DFT results

Q: What does r²SCAN+rVV10//rev-vdW-DF2 give for the dissociation of adsorbed HCOO into adsorbed HCO and O on Co(0001) (remark: not checked against measurements)?
A: The ΔEr (each adsorbed species calculated separately) is 0.22 eV.

Q: What does r²SCAN give for an In atom (bonded to 5 O; 2.57 Å from the defect) at interstitial H (charge +1; as a hydroxyl; nearest metals In at 2.5 Å, In at 2.6 Å, Zn at 2.8 Å, In at 3.1 Å and Ga at 3.3 Å) in amorphous In-Ga-Zn-O (In:Ga:Zn = 10:1:1) (remark: such values missed their lab check, which had only other elements; a learned potential made the glass)?
A: The C_Q(¹¹⁵In) is -121 MHz and the quadrupolar asymmetry parameter ηQ is 0.53.

Task: estimate the B2GP-PLYP-D3(BJ)//ωB97X-D3(BJ) result for gaseous RhO⁺ (triplet, cation of: rhodium monoxide).
Answer: electronic energy of the quintet relative to the triplet 0.91 eV

Q: What does CCSD(T)//ωB97X-D3(BJ) give for the process Ir(O)H2(g) + e⁻ → Ir(O)H(g) + H⁺(g) + 2e⁻ (remark: not checked against measurements; some of this molecule's thresholds have a large triples correction)?
A: The Eth (thermochemical, 0 K) is 16.51 eV.